DFT results

Crystal, Symmetry, Case, Theory, Remark, Quadrupolar coupling constant of ⁹¹Zr [MHz], Quadrupole asymmetry parameter, ∫(ρ↑ − ρ↓) dV over the atom's Voronoi cell [electrons], Local s-channel spin population (PAW-sphere projection) [electrons], Atomic p spin population ρ_p (PAW sphere) [electrons], d-orbital spin population in the atom's PAW sphere [electrons]
monoclinic ZrO₂, "P2₁/c, monoclinic", "Nb(Zr)-Oᵢ, charge 0, spin 1/2, about C1 symmetry, nucleus: Zr with 8 O at 2.07 to 2.36 Å, 2.12 Å from the atom with the most spin", HSE06, this charge is never the stable one, 26.2, 0.10, -0.018, -0.003, -0.001, -0.014